At the r2SCAN level, Ba2MgAu2 (Ibam) shows an average Bader volume of Ba of 31.6 Å3, an average Bader volume of Mg of 10.2 Å3 and an average Bader volume of Au of 47.0 Å3.

At the r2SCAN+rVV10 level, Cs4CdSb2 (R-3m) shows an average Bader volume of Cs of 46.5 Å3, an average Bader volume of Cd of 38.7 Å3 and an average Bader volume of Sb of 65.6 Å3.

At the r2SCAN level, fcc rhodium shows an average Bader volume of Rh of 13.7 Å3.

According to r2SCAN, Zr2Ni2InBi (I-42d) has an average Bader volume of Zr of 15.6 Å3, an average Bader volume of Ni of 17.6 Å3, an average Bader volume of In of 23.3 Å3 and an average Bader volume of Bi of 27.9 Å3.